DFT results

When WTiO4 in C2/m is calculated with GGA-PBEsol, the cell volume per atom is 10.6 A^3/atom.
We ran r2SCAN meta-GGA on InHg2NaO4 in C2/m and found that its ρ is 7.98 g cm⁻³, its E_compound − E_competing phases is 23 meV/atom and its cohesive energy is 3.09 eV atom⁻¹.
We ran r2SCAN+rVV10 on Pd3NaTe2 in P6/mmm and found that its theoretical E_g is 0.00 eV.
When Ni2LuCaP2 in P6_3/mmc is calculated with r2SCAN meta-GGA, the solar absorption efficiency of a flat surface is 50 %, the negative of the ratio of the real to the imaginary part of the permittivity at 800 nm is 0.00, the spectral reflectance at 800 nm is 49 %, the visible light transmittance of a film 10 nm thick is 37 % and the difference in %R between polarizations (λ = 800 nm) is 24 points.
When Ti2ON in R-3m is calculated with r2SCAN meta-GGA, the cell volume per atom is 9.7 A^3/atom.
When Ir2La3C2I2 in Immm is calculated with r2SCAN+rVV10, the ρ is 8.08 g cm⁻³, the cohesive energy is 6.07 eV atom⁻¹ and the DOS at the Fermi level is 0.35 per eV per atom.
When BeThB2O6 in C2/c is calculated with r2SCAN meta-GGA, the enthalpy of formation is -3.17 eV atom⁻¹.
We ran r2SCAN meta-GGA on HgCa3N in Pm-3m and found that its minimum over directions of the r2SCAN phonon-limited resistivity ρ at 300 K is 26.46 μΩ cm.
We ran BEEF-vdW on Ca4N in P-3m1 and found that its magnetic moment per atom is 0.00 μ_B/atom.
We ran r2SCAN meta-GGA on IrLiSi4 in I4/mcm and found that its enthalpy of formation is -0.34 eV atom⁻¹.
We ran r2SCAN+rVV10, for the best-conducting or the mean polarisation on Ca2Hg in Pnma and found that its ħω_p of the lowest plasmon (most conductive polarisation or polarisation average) is 3.29 eV.
We ran r2SCAN meta-GGA on AuPd4RbP2 in I4/mmm and found that its ρ is 6.08 g cm⁻³, its cohesive energy is 3.68 eV atom⁻¹ and its DOS at the Fermi level is 0.401 per eV per atom.
When SnNb4B2S in P-6m2 is calculated with r2SCAN meta-GGA, the ρ is 7.37 g cm⁻³, the E_compound − E_competing phases is -2 meV/atom and the DOS at the Fermi level is 0.37 per eV per atom.
We ran phonons alone in r2SCAN, at 300 K on AuCu3-type Pt3Lu and found that its r2SCAN electron mean free path at 300 K is 10.1 nm.
We ran anisotropic Eliashberg theory in r2SCAN on TlLi7 in Fm-3m and found that its r2SCAN superconducting critical temperature from the anisotropic Eliashberg equations is 0.8 K.
When SnRh4B2 in I4/mcm is calculated with r2SCAN meta-GGA, the K_0 is 193 GPa, the G-modulus is 63 GPa and the Young's modulus E is 171 GPa.
When GaNbIr2 in I4/mmm is calculated with r2SCAN meta-GGA, the enthalpy of formation is -0.62 eV atom⁻¹.
We ran HSE06 hybrid DFT on NiO2 in Pnnm and found that its theoretical E_g is 0.58 eV.
We ran G0W0 with the Bethe-Salpeter equation (from r2SCAN) on NbRbO3 in R3m (remark: estimated for the indirect exciton, with the direct one at 4.44 eV) and found that its theoretical optical energy gap from BSE on top of G0W0 is 3.60 eV.
We ran GGA-PBE on Ga6K2Ge in P6/m and found that its ρ is 3.12 g cm⁻³, its E_compound − E_competing phases is 288 meV/atom, its cohesive energy is 2.23 eV atom⁻¹ and its DOS at the Fermi level is 0.39 per eV per atom.
When YCd2 in P6/mmm is calculated with phonons alone in PBEsol, at 300 K, the electronic mean free path ℓ at T = 300 K is 5.3 nm.
We ran r2SCAN meta-GGA on Fe2ReW2 in R-3m and found that its enthalpy of formation is 0.14 eV atom⁻¹.
We ran HSE06 hybrid DFT on W2LaLiO8 in P1 and found that its theoretical E_g is 5.67 eV.
When Ga2CsF7 in P4/mmm is calculated with r2SCAN, of the electrons alone, at long wavelengths, the refraction index is 1.482 and the n_max − n_min is 0.012.
When Pt3Li2 in R-3m is calculated with r2SCAN meta-GGA, the magnetic moment per atom is 0.00 μ_B/atom.
We ran isotropic Eliashberg theory in PBEsol on Al2NiSrSi in I4mm and found that its superconducting transition temperature from isotropic Eliashberg theory is 0.0 K.
When Zn3Li3PS3 in Cmc2_1 is calculated with HSE06 hybrid DFT, the magnetic moment per atom is 0.00 μ_B/atom.
We ran r2SCAN meta-GGA on Sn12As2P7 in P-3m1 and found that its ρ is 5.99 g cm⁻³, its cohesive energy is 3.27 eV atom⁻¹ and its DOS at the Fermi level is 0.295 per eV per atom.
We ran r2SCAN meta-GGA on TiAgTlTe3 in P2_1/m and found that its magnetic moment per atom is 0.00 μ_B/atom.
When TiAlB4 in P6/mmm is calculated with r2SCAN meta-GGA, the room-temperature resistivity is 11.4 μΩ cm.
When Cs4Na3Ac7O14 in R-3m is calculated with r2SCAN meta-GGA (remark: without LO-TO splitting), the highest Γ-point phonon frequency is 412 cm^-1.
When Ra2Ba2Hg in Immm is calculated with r2SCAN+rVV10, the cell volume per atom is 54.4 A^3/atom.